First-principles data

## Ir in place of one Si atom 0.6 Å below the Co/Si-terminated CoSi(100) surface
BEEF-vdW on rescaled rev-vdW-DF2 geometries results
remark: the same calculation in rev-vdW-DF2 missed its lab check on pure metals
energy change on moving the impurity to this site from an equivalent site 4.4 Å below the surface: -0.71 eV